First-principles data

formula; symmetry; case; theory; remark; net spin magnetisation per cell [μ_B]; largest on-site spin moment [μ_B]
SnClI; Pnma; Sn_Cl^{×}, supercell size: 24 atoms; rev-vdW-DF2; doubtful; 0.332; 0.062
Sr2AlO3H; I4mm; neutral Sr vacancy (next to 4 H and 5 O), 35-atom cell; GGA-PBEsol; doubtful: the moment doesn't fit the electron count, so bands are partly filled on this k-mesh; 0.876; 0.107
Zr3Pt4Sb4; I-42m; Vac_Sb^{×} (8-fold site), supercell size: 33 atoms; optB88-vdW; doubtful; 0.346; 0.034
Ba2BiNbO6; R3; Vac_Ba^{×} (site 1 of 2), supercell size: 30 atoms; GGA-PBEsol; doubtful; 0.249; 0.083
In2AlAsSb2; P3m1; Si_Al (next to 4 Sb), 25% Si substitution; LDA; doubtful; 0.001; 0.000
VPO5; -; Va_V^{×} in a sheet, supercell size: 28 atoms; GGA-PBEsol; -; 1; 0.283
wolframite InNbO4; -; Te_In, 1/4 substitution; r²SCAN; -; 1; 0.182
VP2O7; P1; Cl_O (site 2 of 4), 1/28 substitution; TASK; -; 5; 1.941
MgZn3O4; Cmcm; Cu substituting for Mg, 1 in 4; optPBE-vdW; -; 1; 0.577
MnHfAs2O8; I-4m2; S_O (2-fold site), 1/24 substitution; r²SCAN+rVV10; not the ground state; 15; 4.437
La2Hf3O9; I23; Sc_Hf, 1/6 substitution; r²SCAN+D3(BJ)-ATM; -; 1; 0.319
CdCN2; R-3m; substitutional vanadium on the Cd site, 6.25% V substitution; GGA-PBEsol; -; 3; 2.193
naquite (FeSi); -; Ti_Fe, 1/16 substitution; GGA-PBEsol; -; 2; 0.402
Ruddlesden-Popper Ba2SnO4; -; Ir_Sn, 1/5 substitution; r²SCAN+D3(BJ); -; 1; 0.513
NaLiSn2Br6; R3; Na_Sn^{×} (site 1 of 2), supercell size: 30 atoms; LDA; doubtful; 0.003; 0.001
CdZn2S3; Cm; Ag substituting for Cd (site 2 of 2), 1 in 6; r²SCAN; doubtful: the moment doesn't fit the electron count, so bands are partly filled on this k-mesh; 0.677; 0.123
hexagonal La2O3; P-3m1; Cd_La, 1/18 substitution; r²SCAN; -; 1; 0.176
Ba3FeTa2O9; P-3m1; Vac_O^{×} (next to 2 Ta), supercell size: 30 atoms; HISS; -; 8; 3.631
CdI2-type NiO2; -; Co_Ni, 1/18 substitution; r²SCAN+D3(BJ); -; 1; 0.844
LiNbO2; P63/mmc; Mg_Nb, 1/8 substitution; r²SCAN; doubtful: the moment doesn't fit the electron count, so bands are partly filled on this k-mesh; 1.362; 0.284
Gd2Ti2O7; Fd-3m; Ca_Gd, 1/8 substitution; GGA-PBEsol; -; 48; 6.736
gasparite-(La) (LaAsO4); -; Vac_As^{×}, supercell size: 24 atoms; TASK; -; 1; 0.375
Ca2Nb2O7; Fd-3m; Sc_Nb, 1/8 substitution; GGA-PBEsol; -; 1.913; 0.361
SrCu7O12; Im-3; Ni_Cu (4-fold site), 1/14 substitution; HISS; -; 15; 1.078